Calculated properties

| formula | symmetry | functional | mean interband ε″ (800–2500 nm) |
|---|---|---|---|
| Sc₅Al₃C₄ | #127 | DFT-r2SCAN | 12 |
| Y₃SnSe₂ | #71 | r2SCAN+rVV10 | 6.4 |
| CoNi2Sn4 | C2/m | DFT-r2SCAN | 27 |
| Ba₃Pd₄Sn₂ | #12 | DFT-r2SCAN | 22 |
| Ti8CO3 | C2/m | DFT-r2SCAN | 28 |
| La₂IrS | #166 | r2SCAN+rVV10 | 6.4 |
| SrMo₆Te₈ | #148 | r2SCAN+rVV10 | 7.5 |
| Sr₂PtGaN | #11 | DFT-r2SCAN | 17 |